Computed values

## ZnGaGeN3 in C222
r2SCAN results
bulk modulus: 192 GPa

## monoclinic Ni4LiO8 in C2/m
r2SCAN+U results
bulk modulus: 74 GPa

## cubic Ir8MgSc4Lu3 in Pm-3m
r2SCAN results
bulk modulus: 169 GPa

## triclinic AlGaCd2Ag2Te3Se3 in P1
r2SCAN results
bulk modulus: 48 GPa

## orthorhombic K2Se3 in Cmc2_1
r2SCAN+rVV10 results
bulk modulus: 20 GPa

## cubic Zn3Li2O4 in I-43m
r2SCAN results
bulk modulus: 118 GPa

## rhombohedral Ga2CuLi4 in R-3m
r2SCAN results
bulk modulus: 46 GPa

## trigonal Bi2Mg2Ba in P-3m1
r2SCAN+rVV10 results
bulk modulus: 37 GPa

## monoclinic NbZr2Hf3N6 in C2/m
r2SCAN results
bulk modulus: 277 GPa

## monoclinic AlCr4SiB4 in P2/m
r2SCAN results
bulk modulus: 244 GPa

## orthorhombic SnIn3Cu2 in Fmm2
PBEsol results
bulk modulus: 77 GPa

## tetragonal RhRuZrY4N in I4mm
r2SCAN results
bulk modulus: 103 GPa